We ran HSE06 on (Y, Ta) co-doped monoclinic HfO₂ (P21/c) with 12.5% Y and 12.5% Ta on the cation sites (zero pressure, one Hf₂₄Y₄Ta₄O₆₄ SQS) and found that its mean static permittivity (at fixed strain) is 18.1, its lowest principal static permittivity (at fixed strain) is 15.0, its middle principal static permittivity (at fixed strain) is 18.5 and its highest principal static permittivity (at fixed strain) is 20.6.
When silver at the Σ5 [001](210) symmetrical tilt grain boundary in fcc iridium (occupying Ir lattice sites, 1.21 solutes per nm²) is calculated with r²SCAN, the shortest Ag-Ir distance is 2.86 Å, the Bader charge of the Ag solute is 0.22 e and the expansion normal to the boundary, relative to the clean one is 0.03 Å.
We ran r2SCAN+rVV10 on atomic O adsorbed on α-cristobalite SiO2(101) with 4.9 Cl per nm² (coverage 0.61 per nm², reacted: OCl (with Cl from the surface, on Si)) (remark: not checked against measurements; other products may be lower) and found that its reactive adsorption energy from the gas (negative if exothermic) is -2.68 eV.
We ran RPBE//r2SCAN+rVV10 on the reaction C2H5* → H* + C2H4(g) (β-hydride elimination; the group's β H atom goes to a surface Ge atom that is two bonds from its site) at the two atoms of one dimer (Ge-C2H5 and Ge-H) on Ge(001)-(2×1), bare except at the reaction site (cell cross-section 2.56 nm² parallel to the surface) (remark: not checked against measurements) and found that its activation barrier is 1.72 eV, its reverse barrier (from the adsorbed products) is 0.41 eV and its overall barrier (largest rise from any state to a later one, desorption included) is 1.72 eV.